DFT results

- Ag2CO3 in P21/m, Se substituting for C, 1 in 6: BEEF-vdW (remark: doubtful: it includes the strain energy of another functional's geometry) substitutional energy 1.97 eV
- trigonal Al6NiCuTi4 in P-3m1, no. 164: LDA density of states within about 0.4 eV of the Fermi energy 0.932 states/eV per atom, maximum local spin moment 0.000 μB
- Sc3SiC in Pm-3m, Ge substituting for Si, 1 in 7: r²SCAN+SOC (remark: doubtful: it includes the strain energy of another functional's geometry) substitutional energy -0.36 eV
- orthorhombic Pd2Ta in Immm, no. 71, substitutional aluminum impurity at the palladium site (AlPd), 1/18 substitution: PBEsol density of states within about 0.4 eV of the Fermi energy 0.548 states/eV per atom
- rhombohedral HoKS2 in R-3m, no. 166, (11-20) slab, d_slab = 6.0 Å: PBEsol (remark: not the ground state) mean nearest-neighbour (NN) spacing 2.741 Å, separation of the film's two opposite outermost atomic planes 4.394 Å, shortest interatomic distance d_min 2.568 Å
- Cu2ZrS3 in C2/m, (001) surface, 12.8 Å film: HISS EA 3.79 eV
- Ta2Fe3Ga in P63/mmc, (10-10) surface, 4.2 Å film: HSEsol magnetic moment per atom 1.47 Bohr magnetons per atom
- BiSb2GaSe6, Zn substituting for Ga in a sheet, 1 in 4: HSE06 (remark: doubtful: it includes the strain energy of another functional's geometry) substitutional energy 0.37 eV